{"compound": "Ag2Cr2USe6", "space_group": "C2/m", "method": "r2SCAN meta-GGA", "DOS at the Fermi level (SOC included) [per eV per atom]": 0.24}
{"compound": "Ti8MoAl2", "space_group": "C2/m", "method": "r2SCAN meta-GGA", "Ti 3d orbital occupancy per atom": 2.9, "mean energy of the filled titanium 3d states measured from the Fermi level [eV]": -1.24, "Mo 4d orbital occupancy per atom": 5.5, "mean energy of the filled molybdenum 4d states measured from the Fermi level [eV]": -1.68, "Al 3p orbital occupancy per atom": 2.7, "mean energy of the filled aluminum 3p states measured from the Fermi level [eV]": -2.36}
{"compound": "La3PtAl3Ge2", "space_group": "P-62m", "method": "r2SCAN meta-GGA", "Al 3p orbital occupancy per atom": 2.0, "mean energy of the filled aluminum 3p states measured from the Fermi level [eV]": -3.19, "Ge 4s orbital occupancy per atom": 1.3, "mean energy of the filled germanium 4s states measured from the Fermi level [eV]": -8.47, "Ge 4p orbital occupancy per atom": 2.8, "mean energy of the filled germanium 4p states measured from the Fermi level [eV]": -2.36}
{"compound": "Cs2VO(P2O7)", "space_group": "Pnma", "method": "r2SCAN+U", "B_0 [GPa]": 32}
{"compound": "Ba5Ga6H2", "space_group": "P-3c1", "method": "r2SCAN meta-GGA", "H 1s orbital occupancy per atom": 1.6, "centroid of the occupied H 1s PDOS (E_VBM = 0) [eV]": -3.45}
{"compound": "Ni7Sn2SiP2", "space_group": "I4/mmm", "method": "r2SCAN meta-GGA", "V_zz at the Sn nucleus [×10²¹ V/m²]": 7.72, "EFG asymmetry parameter η at the Sn site": 0.00, "V_zz at the Si nucleus [×10²¹ V/m²]": -0.09, "EFG asymmetry parameter η at the Si site": 0.00, "V_zz at the P nucleus [×10²¹ V/m²]": -4.08, "EFG asymmetry parameter η at the P site": 0.00}
{"compound": "γ-eucryptite (LiAlSiO4)", "space_group": "Pc", "method": "r2SCAN shifted to the HSE06 gap", "RI (long-wavelength limit)": 1.54, "high-frequency dielectric constant": 2.39, "real part of the complex refractive index at 589 nm": 1.55, "birefringence in the long-wavelength limit": 0.007, "birefringence at 589 nm": 0.007, "Abbe number (ν_d)": 79, "experiment": "LiAlSiO4 (eucryptite): size of the birefringence 0.014 (at 589 nm); LiAlSiO4 (low eucryptite): refractive index 1.58 (at 589 nm, mean of principal indices)"}
{"compound": "Ca6VN5", "space_group": "P63/mcm", "method": "r2SCAN meta-GGA", "energy spacing of the two uppermost valence bands [eV]": 0.30}
{"compound": "La2ScS3", "space_group": "P-3m1", "method": "r2SCAN meta-GGA", "B_0 [GPa]": 89}
{"compound": "TaRh6Pt2", "space_group": "C2/m", "method": "r2SCAN meta-GGA", "remark": "metallic, and in good metals electrons carry most of the heat", "bulk-to-shear modulus ratio": 2.01, "longitudinal sound velocity v_L [km s⁻¹]": 5.51, "transverse speed of sound [km s⁻¹]": 3.01, "mean sound velocity v_m [km s⁻¹]": 3.36, "Debye temperature θ_D [K]": 411, "minimal lattice thermal conductivity (k_min) [W/(m K)]": 1.1}
{"compound": "YCu2Si2", "space_group": "P4/nmm", "method": "r2SCAN meta-GGA", "mean Y Bader volume [Å³]": 14.9, "mean Cu Bader volume [Å³]": 14.5, "mean Si Bader volume [Å³]": 17.0}
{"compound": "La8Au2Al", "space_group": "Imm2", "method": "r2SCAN meta-GGA", "La-5d N(E_F) per eV per La atom": 0.98, "La-4f N(E_F) per eV per La atom": 0.12, "Au-5d N(E_F) per eV per Au atom": 0.085, "Al-3p N(E_F) per eV per Al atom": 0.37}